Computed values

Q: What does PBEsol give for a (11-20)-oriented trigonal Al<sub>2</sub>BPAs<sub>2</sub> surface (P3m1) (5.6-Å-thick slab)?
A: The electron affinity (EA) is 4.45 eV.

Task: estimate the PBEsol result for a (110)-oriented tetragonal BeH<sub>2</sub> surface (I-42d) (13.9-Å-thick slab).
Answer: electron affinity (EA) 3.90 eV

Q: What does HSE12+SOC give for a (110)-oriented tetragonal Al<sub>2</sub>AsBi surface (I-42d) (10.6-Å-thick slab)?
A: The electron affinity (EA) is 4.08 eV.

Q: What does HSE06 give for a (10-10)-oriented rhombohedral Tl<sub>2</sub>MnGeCl<sub>6</sub> surface (R-3) (8.3-Å-thick slab) (remark: not the ground state)?
A: The electron affinity (EA) is 2.55 eV.

Task: estimate the r2SCAN+rVV10 result for a (100)-oriented tetragonal AgZnAsO<sub>4</sub> surface (I-4) (12.4-Å-thick slab).
Answer: electron affinity (EA) 5.36 eV

Q: What does WC give for a (100)-oriented tetragonal CdZn<sub>2</sub>O<sub>3</sub> surface (I-4m2) (5.0-Å-thick slab)?
A: The electron affinity (EA) is 4.18 eV.

Task: estimate the r2SCAN+SOC result for a (110)-oriented orthorhombic AgAlTe<sub>2</sub> surface (Pmn2<sub>1</sub>) (7.9-Å-thick slab).
Answer: electron affinity (EA) 3.89 eV

Task: estimate the HSEsol+SOC result for the (11-20) surface of Cd2In2O5 (R3m) (7.1 Å film).
Answer: electron affinity (EA) 4.70 eV

Task: estimate the PBEsol result for a (11-20)-oriented trigonal Cd<sub>3</sub>HgS<sub>2</sub>Te<sub>2</sub> surface (P3m1) (6.5-Å-thick slab).
Answer: electron affinity (EA) 3.96 eV

Q: What does r2SCAN+D3(BJ) give for a (110)-oriented monoclinic CsBeCl<sub>3</sub> surface (C2/m) (20.9-Å-thick slab)?
A: The electron affinity (EA) is 0.62 eV.

Q: What does r²SCAN give for a (110)-oriented tetragonal Ca<sub>3</sub>SnSe<sub>4</sub> surface (P4/mmm) (14.7-Å-thick slab)?
A: The electron affinity (EA) is 2.99 eV.

Task: estimate the HSE12 result for a (010)-oriented orthorhombic CaPb<sub>2</sub>Te<sub>3</sub> surface (Immm) (6.4-Å-thick slab).
Answer: electron affinity (EA) 2.80 eV